Zr$_3$Mn$_2$Au (P4/mmm) by r2SCAN meta-GGA -> bulk modulus B$_0$ 149 GPa
Ni$_3$InBi(11$\bar{2}$0) slab (P$\bar{6}$m2), d$_{slab}$ = 4.3 Å by r2SCAN meta-GGA -> electron work function 4.16 eV
NaCuTiF$_6$ (P312) by PET-MAD-S 1.6 (machine-learned potential) -> Debye temperature from elastic wave velocities 362.6 K
lanthanum aluminate (LaAlO$_3$) (C2/c), (010) surface plane, d$_{slab}$ = 9.8 Å by r2SCAN meta-GGA -> ionization potential (IP) 5.50 eV
MgCdSSe (P3m1) by DD-r2SCANH -> calculated max. energy gap near E$_F$ 2.949 eV, calculated ε(lowest unoccupied) − ε(highest occupied) 2.949 eV
Mo$_{10}$Si$_5$P (I422) by r2SCAN+SOC -> DOS within ~0.4 eV of E$_F$ 0.665 states/eV per atom
Li6Nb2O7 (P-1) by HSE06 hybrid DFT -> calculated max. energy gap near E$_F$ 2.425 eV, calculated ε(lowest unoccupied) − ε(highest occupied) 1.316 eV
Pt$_3$Ag$_5$ (R$\bar{3}$m), gold atom occupying a silver lattice site (site 1 of 3), site fraction 1/20 by DFT-LDA -> DOS within ~0.4 eV of E$_F$ 0.453 states/eV per atom
Ba$_2$SrReO$_6$ (R$\bar{3}$), neutral barium vacancy defect, supercell of 30 atoms by HSE06 hybrid DFT (remark: doubtful: the moment doesn't fit the electron count, so bands are partly filled on this k-mesh) -> calculated max. energy gap near E$_F$ 2.912 eV, calculated ε(lowest unoccupied) − ε(highest occupied) 0.000 eV, net magnetic moment of the simulation cell (spin only) 0.500 Bohr magnetons, highest spin magnetic moment among all atomic sites 0.176 Bohr magnetons
Ga$_2$AlAs$_3$(100) slab (C2), d$_{slab}$ = 12.0 Å by r2SCAN meta-GGA -> ionization potential (IP) 5.30 eV
Rh4NiZn (C2/m), (010) surface, 11.8 Å film by r2SCAN+rVV10 -> E$_{surf}$ 2.98 J m⁻²
Ta$_3$Nb$_2$C$_5$(010) slab (Immm), d$_{slab}$ = 4.4 Å by DFT (PBEsol) -> DOS within ~0.2 eV of E$_F$ 0.355 states/eV per atom